First-principles data

| compound | space group | theory | formation energy referenced to the Pmm2 phases of Cd3ZnS2Se2 and Hg3ZnS2Se2 [meV/atom] |
|---|---|---|---|
| ordered Cd0.25Hg0.5Zn0.25S0.5Se0.5 | Pmm2 | Stillinger-Weber (force field) | -0.721 |